When a surface Ga atom (bonded to 4 O, and to O of the adsorbate; 2.7 Å below the adsorbate-free surface's top heavy atom) beside the adsorbed product of the step O-MoO2Cl* + H2O → O-MoO2(OH)* + HCl (earlier: MoO2Cl2 binds at O-H and loses Cl as HCl) on amorphous InGaZnO4 surface at a coverage of 6.9 OH per nm² (θ = 0.86 nm⁻²) is calculated with HSE06 ΔSCF on r2SCAN+rVV10 geometries (remark: its lab check passed, but had no case like this; one small patch, and a learned potential made the glass; the surface is metastable, as it has a lower form; its calibration, in a metal, may not carry over; the product may have lower forms), the core-level Ga 2p3/2 binding energy (from the vacuum level of the adsorbate-free surface, calibrated to one measured line) is 1122.28 eV.